First-principles data

We ran r2SCAN meta-GGA on CsO2Tl in C2/m and found that its elastic constant C44 is 24.47 GPa, its Poisson's ratio (Hill average) is 0.370, its longitudinal speed of sound in a polycrystal is 3.642 km/s, its transverse speed of sound in a polycrystal is 1.656 km/s and its elastic Debye temperature is 210.5 K. When ordered CdSe0.2Te0.8 in I-4m2 is calculated with Stillinger-Weber (force field), the elastic constant C44 is 25.29 GPa, the Poisson's ratio (Hill average) is 0.292, the longitudinal speed of sound in a polycrystal is 3.538 km/s, the transverse speed of sound in a polycrystal is 1.917 km/s and the elastic Debye temperature is 199.2 K.